DFT results

Crystal & Symmetry & Functional & Result \\
\hline
Zr$_{3}$Ir$_{2}$PdZnIn$_{2}$ & Amm2, orthorhombic & MACE-MPA-0 (machine-learned potential) & lowest ω$_{opt}$(Γ) (< 0 if imaginary) 69.83 cm⁻¹ \\
sodium niobium vanadium sulfide (Na$_{2}$NbVS$_{4}$) & P$\bar{6}$m2, hexagonal & SevenNet-l3i5 (machine-learned potential) & C$_{44}$ 23.19 GPa; Poisson's ratio (Voigt–Reuss–Hill average) 0.269; longitudinal sound velocity v$_{l}$ (polycrystalline) 5.248 km/s; polycrystalline shear wave velocity 2.950 km/s; Debye temperature Θ$_{D}$ from the average sound velocity 376.6 K \\